We ran r2SCAN ΔSCF on r2SCAN+rVV10 geometries on a Cl atom (in ClH2Si; bonded to Si) of reacted SiH2Cl2 (split into ClH2Si (on Ge) and Cl (on Si)) on clean Si0.5Ge0.5(100)-p(2×2) with buckled dimers (coverage 0.82 per nm²) (remark: not checked against measurements; one random arrangement of the alloy; other products may be lower) and found that its core-level Cl 2p3/2 binding-energy shift (relative to Cl bonded to Si in gaseous SiH2Cl2) is -1.88 eV, its initial-state part of the Cl 2p3/2 shift (relative to Cl bonded to Si in gaseous SiH2Cl2) is 0.08 eV and its final-state (screening) part of the Cl 2p3/2 shift (relative to Cl bonded to Si in gaseous SiH2Cl2) is -1.96 eV.
When the metal atom (of those within 4 Å) whose 1s level changes most at an O vacancy (charge +2) in amorphous InGaZnO4 (a-InGaZnO4) is calculated with LAK ΔSCF on r2SCAN geometries (remark: not checked against measurements; a learned potential made the glass; without the cell's charged background, about 0.2 eV higher per unit of positive charge; some sites include a lasting rearrangement of the glass), the core-level In 3d binding-energy shift (relative to its element's mean in the defect-free film, mean over 24 sites where that is In) is 0.41 eV, the core-level In 3d binding-energy shift (relative to its element's mean in the defect-free film, lowest of 24 sites where that is In) is -0.18 eV and the core-level In 3d binding-energy shift (relative to its element's mean in the defect-free film, highest of 24 sites where that is In) is 0.89 eV.
When a C atom (bonded to 3 H and C) of intact adsorbed EtCOOH on clean (101) face of TiO2 in the anatase structure (coverage 0.86 per nm²) is calculated with HSE06 ΔSCF on r2SCAN+rVV10 geometries (remark: not checked against measurements), the core-level C 1s binding-energy shift (relative to C bonded to 3 H and C in gaseous EtCOOH) is -0.37 eV.
When Co replacing Al in wurtzite aluminium nitride (P6_3mc) (charge +1, 5 unpaired electrons, no free-carrier scattering, 1e20 defects/cm³) is calculated with HSE06 (partly with r2SCAN force constants) + T-matrix and Boltzmann transport (remark: the same calculation in r2SCAN missed its lab check on dopants that give free carriers; the defect's scattering is probably a little low; leaves out scattering by the defect's spin or reorientation), the mean phonon-defect scattering rate (2 THz) is 0.28 ns⁻¹, the mean phonon-defect scattering rate (3 THz) is 1.7 ns⁻¹, the mean phonon-defect scattering rate (4 THz) is 7.1 ns⁻¹, the mean phonon-defect scattering rate (6 THz) is 100 ns⁻¹, the mean phonon-defect scattering rate (8 THz) is 78 ns⁻¹ and the mean phonon-defect scattering rate (12 THz) is 97 ns⁻¹.
When a free-standing (-111) film of 6 cation layers cut from monoclinic (P21/c) ZrO2 (with 2 H2O taken up on each face, doped with 1 La for Zr and 1 interstitial H per 44 Å² cell, dopants in the second cation layer) is calculated with r2SCAN on r2SCAN+rVV10 geometries (remark: not checked against measurements), the solution energy (taking up hexagonal La2O3 and H2O and giving off monoclinic ZrO2) is 0.733 eV per La.
We ran r2SCAN+rVV10 on a wurtzite Al0.67Sc0.33N(0001) film sandwiched between Ti-terminated TiN(111) electrodes under short-circuit conditions (8 cation planes thick, ordered alloy with zigzag chains of the rarer cation, rock-salt TiN strained to fit the film, single domain, with Ga in place of all the outermost cations at its top interface, polarized away from the top interface) (remark: not checked against measurements; the electrode is strained by up to 5.6%; an interface reacted; carriers spilled into the film in r2SCAN+rVV10, so barriers and fields reflect a pinned band edge, not the interface) and found that its shift of the top interface's electron barrier from the stoichiometric interface's is -1.50 eV.
We ran HSE06 ΔSCF on r2SCAN geometries on an In atom (with a share of the trapped electrons; neighbours O at 2.13, 2.14, 2.15 and 2.33 Å; nearest metal In at 2.74 Å; 4.39 Å from the defect) at interstitial H (charge -1; as a hydroxyl; nearest metals Ga at 2.4 Å, In at 2.6 Å, In at 2.7 Å, In at 2.7 Å and In at 3.2 Å) in a-InGaZnO (In:Ga:Zn = 10:1:1) (remark: not checked against measurements; a learned potential made the glass; metals trap two of the electrons, and in HSE06 such forms are almost never as stable as charge +1; includes a lasting rearrangement of the glass; without the cell's charged background, about 0.2 eV higher per unit of positive charge) and found that its core-level In 3d binding-energy shift (relative to its element's mean in the defect-free film) is -0.33 eV.
When the etch step (*Ge)GeH2Cl + HF(g) → *GeH + GeH2ClF(g) (HF breaking the last Ge-Ge back bond) on (111) surface of germanium with every outermost atom terminated by a single hydrogen atom (1.25 nm² cell) is calculated with HSE06-D3(BJ)//r2SCAN+rVV10 (remark: its k-points omit Γ, so the gap may be too wide), the computed gap of the thin slab with its surface states (before the step) is 1.82 eV, the highest occupied level of the slab (before the step, relative to vacuum) is -5.11 eV, the lowest unoccupied level of the slab (before the step, relative to vacuum) is -3.29 eV, the computed gap of the thin slab with its surface states (at the transition state) is 1.82 eV, the computed gap of the thin slab with its surface states (after the step, with any gaseous product gone) is 1.82 eV and the highest occupied level of the slab (after the step, with any gaseous product gone, relative to vacuum) is -4.86 eV.
We ran LAK on r2SCAN geometries on a Zn atom (bonded to 4 O; 3.31 Å from the defect) at an O vacancy holding one H (charge +1; as H on metal; the missing O was bonded to 1 In and 3 Zn; nearest metals Zn at 1.9 Å, Zn at 1.9 Å, In at 2.4 Å, Zn at 2.8 Å and In at 3.0 Å) in amorphous In-Zn oxide (In:Zn = 1:2) (remark: such values missed their lab check; a learned potential made the glass; includes a lasting rearrangement of the glass) and found that its quadrupole coupling C_Q of ⁶⁷Zn is 24.0 MHz.
We ran ωB97M(2) with measured sublimation enthalpies and rev-vdW-DF2's formation energy of the solid on the reaction Cu(hfac)(cod)(g) + 3/2 Al(CH3)2Cl(g) + 7/3 H2(g) → CuAl(s) + 1/2 AlCl3(g) + cod(g) + 7/3 C2H2(g) + 2 CO(g) + 4/3 CH3(g) + 6 HF(g) (cod: 1,5-cyclooctadiene, hfac: hexafluoroacetylacetonate) (remark: the same calculation in ωB97M-V missed its lab check) and found that its reaction enthalpy at 298 K is 6.17 eV.
We ran r2SCAN ΔSCF on r2SCAN+rVV10 geometries on a C atom (in C5H7O2; bonded to H and 2 C, and to C of the surface) of reacted acetylacetone (enol) (split into C5H7O2 (on C and Si) and H (on C)) on bare 4H-SiC(11-20) (coverage 0.93 per nm²) (remark: not checked against measurements; other products may be lower) and found that its core-level C 1s binding-energy shift (relative to C bonded to H and 2 C in gaseous Hacac) is -0.39 eV, its initial-state part of the C 1s shift (relative to C bonded to H and 2 C in gaseous Hacac) is 1.44 eV and its final-state (screening) part of the C 1s shift (relative to C bonded to H and 2 C in gaseous Hacac) is -1.83 eV.
We ran r2SCAN meta-GGA on Ge dangling-bond defect of the Ge_2O≡Ge type near the interface of HfO2 on Ge(001) (0.4 Å into the Ge from interface 2, the lower (001) face of Ge against HfO2, total charge -1, reaction: Ge-H + H in a bond of the channel → bare Ge + H2) (remark: one path at one site in one model; the bonds that change differ from those named; may include a change elsewhere in the stack; an end point may not be fully relaxed; the products have a lower arrangement; not checked against measurements) and found that its energy of the final state relative to the neutral dangling bond alone, H2 in the gas and an electron at the conduction edge of Ge is 0.01 eV.
When the reaction SiBr3CH3* → SiBr2CH3* + Br* on Si/Ti-terminated C54-TiSi2(131) (axes a < b < c) is calculated with harmonic transition-state theory on RPBE//rev-vdW-DF2, the log10 of the forward rate constant in s⁻¹ (200 °C) is 11.8, the log10 of the forward rate constant in s⁻¹ (300 °C) is 12.0, the log10 of the forward rate constant in s⁻¹ (400 °C) is 12.2, the log10 of the backward rate constant in s⁻¹ (300 °C, per site at unit coverages) is -6.2 and the log10 of the reaction probability per collision from the gas (300 °C) is -4.4.
When a surface Ta atom (bonded to H and 10 Ta; level with the adsorbate-free surface's top heavy atom; one of 2 alike) beside reacted GaEt3 (split into C2H5Ga (on Ta), C2H5 (on Ta), C2H4 (on Ta) and H (on Ta)) on bare Ta(110) (coverage 0.81 per nm²) is calculated with r2SCAN on r2SCAN+rVV10 geometries (remark: other products may be lower), the Bader charge of Ta (ground state) is 0.07 e, the Bader charge of Ta (with the core hole, counting its charge) is -0.63 e and the range of the initial-state Ta 4f7/2 shifts over the like atoms (highest less lowest) is 0.15 eV.
When the aqueous cleavage of the Ge-Si bond of Ge(OH)2-Si on an edge of a ten-atom cage cut from silicon and capped with H, as on a (100) face, with Si elsewhere (a cluster model of SiGe) by HF2⁻ (3 further explicit waters, etchant at 1 mol/L, associative path) is calculated with r2SCAN-D4/SMD//B3LYP-D4 (remark: this method missed its lab check), the Gibbs energy of the product complex relative to the separated reactants (25 °C) is 3.7 kJ/mol.
When C on O's site next to C on Si's site in alpha-quartz SiO2 (P3221) (in its lowest form at each charge) is calculated with r2SCAN meta-GGA (remark: depends on the cell's size; not checked against measurements), the relaxation volume (charge 0) is -4.1 Å³, the slope of the formation energy with tensile biaxial strain in the (001) plane (charge 0) is 102 meV/%, the slope of the formation energy with tensile strain under uniaxial stress along [100] (charge 0, minimum over orientations) is 10 meV/% and the slope of the formation energy with tensile strain under uniaxial stress along [100] (charge 0, maximum over orientations) is 91 meV/%.
When the band of the antisymmetric Mo-N stretch of N bonded to C and Mo (mixed with the C-N stretch of N bonded to C and Mo; rock of CH3 bonded to C; one mode per cell) at the reacting site after the step Si-H* + Mo(NtBu)2(NMe2)2 → Si-Mo(NtBu)2(NMe2)* + HNMe2 on Si(100)-(2×1):H with one H bonded to each Si of every dimer (1.2 nm² cell) is calculated with rev-vdW-DF2 (remark: the product may have lower forms), the harmonic wavenumber is 1104 cm-1.
We ran PBEsol on HSE06 geometries on Pd replacing Al in α-aluminium oxide (charge -1, spin 1, about C3 symmetry, nucleus: Pd with 6 O at 2.07 to 2.18 Å, part of the defect and with the most spin) (remark: transition-metal guests' couplings missed their lab check; the orbital term is left out, and may be large) and found that its axial ¹⁰⁵Pd hyperfine coupling b (A∥ = a + 2b) is 2.19 MHz.
When a substrate-free HfO2 film with a thickness of 4 cation layers, cut parallel to the (100) plane of the polar Pca21 crystal (polar axis c, with 2 H2O taken up on each face per 25 Å² cell) is calculated with one-shot HSE06 on r2SCAN+rVV10 orbitals and geometries (remark: the same calculation in r2SCAN+rVV10 missed its lab check), the surface energy (mean of both faces, relative to the crystal and free H2O at 0 K) is 0.0 J/m2.
When a Si dangling bond (backed by two Si and one O) with added F near the interface of SiO2 on Si0.75Ge0.25(001) strained to Si (0.8 Å into the Si0.75Ge0.25 from interface 2) is calculated with r2SCAN meta-GGA (remark: one site in one model; the site was built around H, so may be tight; a lower structure may be missing; not checked against measurements), the binding energy (positive if bound) relative to interstitial F 8.4 Å into the Si0.75Ge0.25 (Fermi level at the VBM of Si0.75Ge0.25) is 2.74 eV, the binding energy (positive if bound) relative to interstitial F 8.4 Å into the Si0.75Ge0.25 (Fermi level at mid-gap of Si0.75Ge0.25) is 3.09 eV and the binding energy (positive if bound) relative to interstitial F 8.4 Å into the Si0.75Ge0.25 (Fermi level at the CBM of Si0.75Ge0.25) is 2.91 eV.
We ran PBEsol at r2SCAN's lattice on B replacing Ga neighboring O replacing N in hexagonal gallium mononitride (charge +1, Cs symmetry, local vibrational mode: the highest of 10) and found that its harmonic wavenumber is 933 cm-1.
When a Si dangling bond with three Si back-bonds in the near-interface region of Si(001) covered by HfO2 (0.7 Å into the Si from interface 2, the lower (001) face of Si against HfO2, total charge 0, reaction: Si-Cl + H2O → Si-OH + HCl) is calculated with r2SCAN+rVV10 (remark: one path at one site in one model; an end point may not be fully relaxed; more than one step, with one saddle converged; the path dips below its end; not checked against measurements), the reverse barrier is 1.33 eV.
When RhCl(PF3)* dissociation to Rh(PF3)* + Cl* at the (100) surface of rhodium is calculated with RPBE//rev-vdW-DF2 (remark: the top lies below the separated reactants or products), the activation barrier from the adsorbed reactant is 0.13 eV.
When an isolated system of one neutral lutetium atom and one neutral rhenium atom (lowest electronic state found, head-on collision, by centre-of-mass energy) is calculated with scalar-relativistic MP2 (remark: not checked against measurements; lacks spin-orbit coupling, which matters here), the distance of closest approach (at 100 eV) is 1.181 Å.
When a C atom (bonded to H and 2 C, and to Ru of the surface; C-C 1.44 to 1.48 Å, C-surface Ru 2.17 Å; one of 2 alike) of intact adsorbed Mo(C6H6)2 on clean (0001) surface of ruthenium (coverage 0.99 per nm²) is calculated with PBEsol ΔSCF on r2SCAN+rVV10 geometries (remark: not checked against measurements; partly dissociated, with a bond stretched by over 18%; at best metastable, as a reacted form is lower), the core-level C 1s binding-energy shift (relative to C bonded to H, 2 C and Mo in gaseous Mo(C6H6)2, after adding the adsorbate-free surface's work function) is -0.95 eV.
We ran r2SCAN meta-GGA on a freestanding 1.03 nm (0001) film of Al3Pd2 (P-3m1) (10 atomic layers, both faces Al-terminated and cut 1.02 Å above the next Pd layer) and found that its density of states at the Fermi level is 0.182 states/(eV atom).
We ran PBEsol on r2SCAN+rVV10 geometries on an unsupported 6-cation-layer ZrO2 (-111) slab cleaved from the monoclinic P21/c phase (with 2 H2O taken up on each face, doped with 1 Si for Zr per 44 Å² cell, dopants in the outermost cation layer) (remark: not checked against measurements; includes a lasting rearrangement of the host) and found that its solution energy (taking up α-cristobalite and giving off monoclinic ZrO2) is 0.611 eV per Si.
We ran r2SCAN with semicore states on a Ga atom (bonded to 4 O at 1.81 to 1.95 Å) (the higher in coupling of 2 such) in amorphous ternary oxide containing gallium and zinc in a mole ratio of 1 to 1 (defect-free, quenched sample 5) (remark: such values missed their lab check; a learned potential made the glass) and found that its quadrupole coupling C_Q of ⁷¹Ga is 28.2 MHz.
When a 6-layer stack of BN in Ab Bc Ca Ab Ca Ab stacking (sites lettered from the bottom, anions in capitals) is calculated with r2SCAN+rVV10 (remark: not checked against measurements), the share of the conduction band minimum on layer 5 from the bottom is 12 % and the share of the conduction band minimum on layer 6 from the bottom is 3 %.
When the band of the Si-N stretch of NH bonded to Hf and two Si (one mode per cell) at the reacting site after the step N-H* + Hf(NMe2)4 → N-Hf(NMe2)3* + HNMe2 on amorphous Si3N4 surface carrying 4.3 × 10¹⁴ NH2/cm² and 4.3 × 10¹⁴ NH/cm² (1.2 nm² cell) is calculated with DFT (PBEsol) (remark: such values missed their lab check in r2SCAN+rVV10; one small patch, and a learned potential made the glass; the product may have lower forms), the harmonic wavenumber is 774 cm-1.
When the ligand-exchange pathway from NbBr5 + BCl3 to NbBr4Cl + BBrCl2 in the gas phase is calculated with ωB97X-D3(BJ), the Nb-Br distance (reacting bond in the first reactant) is 2.45 Å, the Nb-Br Mayer bond order (reacting bond in the first reactant) is 1.16, the Hirshfeld charge on the Nb in the first reactant is 0.61 e, the B-Cl distance (reacting bond in the second reactant) is 1.74 Å, the B-Cl Mayer bond order (reacting bond in the second reactant) is 1.33 and the Hirshfeld charge on the B in the second reactant is 0.16 e.
When the reaction Ir(acac)(CO)2* → Ir(CH3C(O)CHC(CH2)O)(CO)2* + H* on Ir(100) (acac: acetylacetonate) is calculated with r2SCAN+rVV10//rev-vdW-DF2 (remark: the same calculation in rev-vdW-DF2 missed its lab check; it probably has a faster way to split), the activation barrier from the adsorbed reactant is 0.52 eV and the energy of the transition state relative to the gas-phase reactant is -3.58 eV.